Calculated properties

[r2SCAN] tetragonal MgMn2Ga2 [P4/mbm, No. 127]: V_zz at the Mg nucleus = -0.32 ×10²¹ V/m², EFG asymmetry parameter η at the Mg site = 0.00, Mg quadrupolar coupling constant C_Q (absolute value) = 1.52 MHz, highest pure quadrupole resonance frequency of magnesium = 0.457 MHz, V_zz at the Mn nucleus = -4.22 ×10²¹ V/m², EFG asymmetry parameter η at the Mn site = 0.95
[r2SCAN] tetragonal Sc4ZrIn5 [P4/mmm, No. 123]: V_zz at the Zr nucleus = 5.16 ×10²¹ V/m², EFG asymmetry parameter η at the Zr site = 0.00, Zr quadrupolar coupling constant C_Q (absolute value) = 22.0 MHz, highest pure quadrupole resonance frequency of zirconium = 6.59 MHz
[r²SCAN+U] monoclinic NaAgPuCl5 [C2/c, No. 15]: V_zz at the Na nucleus = 0.94 ×10²¹ V/m², EFG asymmetry parameter η at the Na site = 0.97, Na quadrupolar coupling constant C_Q (absolute value) = 2.36 MHz, highest pure quadrupole resonance frequency of sodium = 1.35 MHz, V_zz at the Ag nucleus = 3.12 ×10²¹ V/m², EFG asymmetry parameter η at the Ag site = 0.20
[r2SCAN] rhombohedral YNiCu2 [R3m, No. 160]: V_zz at the Y nucleus = -6.23 ×10²¹ V/m², EFG asymmetry parameter η at the Y site = 0.00, V_zz at the Ni nucleus = 3.87 ×10²¹ V/m², EFG asymmetry parameter η at the Ni site = 0.00, Ni quadrupolar coupling constant C_Q (absolute value) = 15.1 MHz, highest pure quadrupole resonance frequency of nickel = 7.57 MHz
[r2SCAN] cubic Ba2RuH6 [Fm-3m, No. 225]: V_zz at the Ba nucleus = 0.00 ×10²¹ V/m², V_zz at the Ru nucleus = 0.00 ×10²¹ V/m², V_zz at the H nucleus = 0.84 ×10²¹ V/m², EFG asymmetry parameter η at the H site = 0.00, H quadrupolar coupling constant C_Q (absolute value) = 0.058 MHz, highest pure quadrupole resonance frequency of hydrogen = 0.044 MHz
[r²SCAN+rVV10] orthorhombic RaBrCl [Pnma, No. 62]: V_zz at the Ra nucleus = -9.44 ×10²¹ V/m², EFG asymmetry parameter η at the Ra site = 0.93, V_zz at the Br nucleus = -4.09 ×10²¹ V/m², EFG asymmetry parameter η at the Br site = 0.17, Br quadrupolar coupling constant C_Q (absolute value) = 30.5 MHz, highest pure quadrupole resonance frequency of bromine = 15.3 MHz
[r2SCAN] monoclinic Ba2RhAg [P2_1/m, No. 11]: V_zz at the Rh nucleus = 5.31 ×10²¹ V/m², EFG asymmetry parameter η at the Rh site = 0.26, V_zz at the Ag nucleus = 10.1 ×10²¹ V/m², EFG asymmetry parameter η at the Ag site = 0.70
[r²SCAN+rVV10] Bi2MnSe4 [C2/m]: V_zz at the Bi nucleus = 6.71 ×10²¹ V/m², EFG asymmetry parameter η at the Bi site = 0.30, Bi quadrupolar coupling constant C_Q (absolute value) = 68.4 MHz, highest pure quadrupole resonance frequency of bismuth = 11.3 MHz, V_zz at the Mn nucleus = 1.51 ×10²¹ V/m², EFG asymmetry parameter η at the Mn site = 0.73
[r²SCAN+U] rhombohedral Y2MnSnO6 [R3, No. 146]: V_zz at the Mn nucleus = 2.37 ×10²¹ V/m², EFG asymmetry parameter η at the Mn site = 0.01, Mn quadrupolar coupling constant C_Q (absolute value) = 18.9 MHz, highest pure quadrupole resonance frequency of manganese = 5.68 MHz, V_zz at the Sn nucleus = 2.00 ×10²¹ V/m², EFG asymmetry parameter η at the Sn site = 0.01
[r2SCAN] monoclinic Sc2Pd3Au4 [C2/m, No. 12]: V_zz at the Sc nucleus = 0.64 ×10²¹ V/m², EFG asymmetry parameter η at the Sc site = 0.86, Sc quadrupolar coupling constant C_Q (absolute value) = 3.40 MHz, highest pure quadrupole resonance frequency of scandium = 0.671 MHz
[r2SCAN] monoclinic KLiCeO3 [P2_1/m, No. 11]: V_zz at the K nucleus = -1.97 ×10²¹ V/m², EFG asymmetry parameter η at the K site = 0.08, K quadrupolar coupling constant C_Q (absolute value) = 2.87 MHz, highest pure quadrupole resonance frequency of potassium = 1.44 MHz, V_zz at the Li nucleus = 0.12 ×10²¹ V/m², EFG asymmetry parameter η at the Li site = 0.45
[r2SCAN] tetragonal ZnInGa5 [P4/mmm, No. 123]: V_zz at the In nucleus = -6.11 ×10²¹ V/m², EFG asymmetry parameter η at the In site = 0.00, In quadrupolar coupling constant C_Q (absolute value) = 114 MHz, highest pure quadrupole resonance frequency of indium = 19.0 MHz
[r2SCAN] cubic CaTeF6 [Fm-3m, No. 225]: V_zz at the Ca nucleus = 0.00 ×10²¹ V/m², V_zz at the Te nucleus = 0.00 ×10²¹ V/m², V_zz at the F nucleus = 10.1 ×10²¹ V/m², EFG asymmetry parameter η at the F site = 0.00
[r²SCAN+rVV10] 2H-SnS2: V_zz at the Sn nucleus = 1.02 ×10²¹ V/m², EFG asymmetry parameter η at the Sn site = 0.00, V_zz at the S nucleus = -4.88 ×10²¹ V/m², EFG asymmetry parameter η at the S site = 0.00, S quadrupolar coupling constant C_Q (absolute value) = 8.19 MHz, highest pure quadrupole resonance frequency of sulfur = 4.10 MHz
[r²SCAN+rVV10] triclinic Ag2NiV2Te6 [P-1, No. 2]: V_zz at the V nucleus = 1.71 ×10²¹ V/m², EFG asymmetry parameter η at the V site = 0.65, V quadrupolar coupling constant C_Q (absolute value) = 2.15 MHz, highest pure quadrupole resonance frequency of vanadium = 0.440 MHz
[r2SCAN] AgPd(IO3)3 [P-1]: V_zz at the Ag nucleus = 6.77 ×10²¹ V/m², EFG asymmetry parameter η at the Ag site = 0.63